Calculated properties

1. In<sub>2</sub>ZnTeSe<sub>3</sub> (P1, No. 1): r²SCAN+rVV10 average electron effective mass 0.15 m_e
2. CmH2At (R-3m): r²SCAN+rVV10 average electron effective mass 2.90 m_e
3. orthorhombic black P: HSE06 + spin-orbit coupling average electron effective mass 0.22 m_e [experiment: electron mass = 0.362 m_e (black phosphorus, single crystal, cyclotron mass, field perpendicular to ab plane, 1.3-3.2 meV, cyclotron resonance)]
4. CuLaSrSe<sub>3</sub> (Pnma, No. 62): r²SCAN+rVV10 average electron effective mass 0.56 m_e
5. C<sub>38</sub>H<sub>34</sub>N<sub>6</sub>O<sub>2</sub> (P-1, No. 2): r²SCAN+rVV10 average electron effective mass 2.80 m_e
6. C<sub>16</sub>H<sub>10</sub>O<sub>2</sub>S (P-1, No. 2): r²SCAN+rVV10 average electron effective mass 37.00 m_e
7. NiPb<sub>2</sub>LiO<sub>6</sub> (P1, No. 1): r²SCAN+U average electron effective mass 0.38 m_e
8. Y2MnO2Se2 (P-4m2): r2SCAN meta-GGA average electron effective mass 2.60 m_e
9. RuGaLi<sub>4</sub>O<sub>6</sub> (C2, No. 5): r2SCAN meta-GGA average electron effective mass 5.20 m_e
10. ThTeO<sub>5</sub> (C2/c, No. 15): r2SCAN meta-GGA average electron effective mass 0.52 m_e
11. SnPt<sub>2</sub>Hf<sub>2</sub>Ge (Pm, No. 6): r2SCAN meta-GGA average electron effective mass 0.88 m_e
12. Ga<sub>2</sub>NaKH<sub>8</sub> (R-3m, No. 166): r2SCAN meta-GGA average electron effective mass 0.45 m_e
13. C<sub>18</sub>H<sub>26</sub>MgN<sub>8</sub>O<sub>10</sub>S<sub>2</sub> (P-1, No. 2): r²SCAN+rVV10 average electron effective mass 5.20 m_e
14. Pa<sub>2</sub>BaN<sub>4</sub> (Fd-3m, No. 227): r2SCAN meta-GGA average electron effective mass 1.50 m_e
15. K<sub>3</sub>NaS<sub>2</sub>O<sub>6</sub> (P-3m1, No. 164): r2SCAN meta-GGA average electron effective mass 1.80 m_e
16. NbOF3 (P-1): r²SCAN+rVV10 average electron effective mass 4.10 m_e
17. AuGeP (R3m, No. 160): r2SCAN meta-GGA average electron effective mass 0.18 m_e
18. PaNiLiO<sub>4</sub> (Imma, No. 74): r²SCAN+U average electron effective mass 12.00 m_e
19. VNaRb<sub>2</sub>S<sub>4</sub> (Fddd, No. 70): r²SCAN+rVV10 average electron effective mass 2.60 m_e
20. NbO<sub>2</sub>F (Imma, No. 74): r2SCAN meta-GGA average electron effective mass 0.74 m_e
21. CrSe<sub>2</sub> (R3m, No. 160): r²SCAN+rVV10 average electron effective mass 1.80 m_e
22. Pb<sub>2</sub>TlNaCl<sub>8</sub> (P2/m, No. 10): r²SCAN+rVV10 average electron effective mass 1.80 m_e
23. K<sub>2</sub>PdS<sub>4</sub>C<sub>4</sub>N<sub>4</sub> (P2<sub>1</sub>/c, No. 14): r2SCAN meta-GGA average electron effective mass 16.00 m_e
24. SrNpO2(SeO3)2 (P-1): r2SCAN meta-GGA average electron effective mass 23.00 m_e
25. In<sub>3</sub>AuNa<sub>3</sub>O<sub>8</sub> (C2/m, No. 12): r2SCAN meta-GGA average electron effective mass 1.20 m_e
26. V<sub>2</sub>CuO<sub>6</sub> (C2/c, No. 15): r2SCAN meta-GGA average electron effective mass 6.70 m_e
27. SrCs<sub>2</sub>As<sub>2</sub>O<sub>6</sub> (R-3m, No. 166): r2SCAN meta-GGA average electron effective mass 0.79 m_e
28. K2N2Se (C2/c): r²SCAN+rVV10 average electron effective mass 1.40 m_e
29. Fe<sub>3</sub>Pb<sub>4</sub>O<sub>8</sub>Cl (P4/mmm, No. 123): r²SCAN+U average electron effective mass 2.50 m_e
30. UNp4S10 (I4/m): r2SCAN meta-GGA average electron effective mass 7.60 m_e
31. SnHg<sub>2</sub>Se<sub>4</sub> (I-42m, No. 121): r²SCAN+rVV10 average electron effective mass 0.10 m_e
32. Pb3(AsO4)Br3 (R3m): r²SCAN+rVV10 average electron effective mass 1.40 m_e